Compound	Space group	Method	Remark	Effective mass of electrons [m_e]
Rb2Li2SeTe	#99	DFT-PBEsol	-	0.24
BaSrSc2Te6	#8	DFT (r2SCAN)	doubtful	0.84